DFT results

crystal  case  theory  remark  nearest-neighbour Rh_ads–Si_surf distance [angstrom]  nearest-neighbour C_ads–Si_surf distance [angstrom]  maximum Rh–C bond distance in the adsorbate [angstrom]  length of the longest C-C bond within the adsorbed species [angstrom]
Rh(cyclo[CCHCHCHCH]) adsorbed on Si-terminated MnP-type RhSi(011) (axes b < a < c) precovered with 15.2 Si per nm²  supercell area of 1.58 nm²  rev-vdW-DF2  the surface itself rearranges; an adsorbed state may be short-lived  2.26  1.88  2.37  1.45